Calculated properties

[DFT (r2SCAN)] VTa2N3 (P-6m2, no. 187): density of states within about 0.2 eV of the Fermi level = 0.052 states/eV per atom
[DFT (r2SCAN)] RuCuAl4 (I422): density of states within about 0.2 eV of the Fermi level = 0.462 states/eV per atom, Drude plasma energy (mean over directions) = 5.928 eV, Drude plasma energy (in the basal plane) = 6.560 eV, Drude plasma energy (along c) = 4.400 eV, resistivity times mean free path, ρλ (mean over directions) = 9.641 10⁻¹⁶ Ω m², resistivity times mean free path, ρλ (in the basal plane) = 7.986 10⁻¹⁶ Ω m²
[DFT (PBEsol)] NiAs-type NiSb: density of states within about 0.2 eV of the Fermi level = 0.503 states/eV per atom, mean Fermi velocity = 6.212 10⁵ m/s, shear modulus (Hill average) = 56.46 GPa, Young's modulus (Hill average) = 147.8 GPa, elastic constant C11 = 196.0 GPa, elastic constant C12 = 105.5 GPa
[r²SCAN+SOC] NbTiHfN3 (I4mm, no. 107): density of states within about 0.2 eV of the Fermi level = 0.317 states/eV per atom